PbMn4Ca2Ge3 (Amm2) was studied in PBEsol, where its density of states within about 0.2 eV of the Fermi level equals 0.458 states/eV per atom, its spin polarisation near the Fermi level equals 0.90 %, its shear modulus (Hill average) equals 41.89 GPa, its Young's modulus (Hill average) equals 107.9 GPa, its largest spin moment on one atom equals 2.172 μB and its Poisson's ratio (Hill average) equals 0.288.
Sn2AgSb (R-3m) was studied in LDA, where its density of states within about 0.2 eV of the Fermi level equals 0.424 states/eV per atom and its mean Fermi velocity equals 9.643 10⁵ m/s.
MoCuAl4 (P4/mmm) was studied in WC, where its density of states within about 0.2 eV of the Fermi level equals 0.463 states/eV per atom.
Rh2AuTi3 (P4/mmm) was studied in HSE06, where its density of states within about 0.2 eV of the Fermi level equals 0.412 states/eV per atom, its spin polarisation near the Fermi level equals 6.70 % and its largest spin moment on one atom equals 0.991 μB.